DFT results

| Crystal | Space group | Method | Remark | Formation energy per atom [eV per atom] |
|---|---|---|---|---|
| ordered Li0.5Rb0.5NaS | P4mm | HSE06 | - | -1.04 |
| ZrGaSi | P-6m2 | HSE06 | - | -0.37 |
| ordered In0.5Ga0.5N | Cm | PBEsol | - | -0.24 |
| Ag2CrInO4 | C2/m | TM | not the ground state; doubtful: it includes the strain energy of another functional's geometry | -1.23 |
| Mn2As | P4/nmm | r2SCAN | - | -0.31 |
| PtV2S4Se2 | C2/m | rVV10 | - | -0.68 |
| ordered Hg0.25Zn0.75Se0.5Te0.5 | P3m1 | PBEsol+D3 | doubtful: it includes the strain energy of another functional's geometry | -0.35 |
| LaLuP2 | P4/mmm | PBEsol | - | -1.49 |